Simulation summary

LDA on r2SCAN+rVV10 geometries run on a free-standing (111) film of 5 cation layers cut from polar orthorhombic (Pca21) Hf0.5Zr0.5O2, polar axis c, Hf and Zr in alternate planes, with 2 H2O taken up on each face and 1 × (H⁺ taken off on the positive face and H⁺ added on the negative face) per 45 Å² cell (remark: not checked against measurements; sensitive to the arrangement of H) finished: ΔE_vac (P+ surface minus P− surface) = -0.02 eV